DFT results

Sb-substituted 2H-MoSe2 (P63/mmc, 6.25% of the Se sublattice, 2.0×10²¹ dopants/cm³), layered crystal in bulk form, neutral dopant superlattice, r2SCAN+rVV10 cell parameters of the undoped host, SOC excluded by r2SCAN on r2SCAN+rVV10 geometries (remark: not checked against measurements) → EV(doped) − EV(undoped) with the host cores aligned 0.138 eV, unfolded spectral weight of the valence band maximum 94 %, atom-projected weight of Sb at the valence band edge EV 6.7 %, VB edge exchange splitting (minority spin minus majority spin) 0.038 eV, doping-induced conduction band edge shift (aligned at the host cores) 0.035 eV, spectral weight retained by the conduction band edge 95 %